DFT results

We ran r²SCAN+U on RbCoO<sub>2</sub> [#122] and found that its formation energy is -1.37 eV/atom.